DFT results

Formula & Space group & Theory & Surface energy [J/m2] \\
\hline
Nb2 Si4 V3(10$\bar{2}$) & P2$_{1}$/c & r2SCAN & 2.31 \\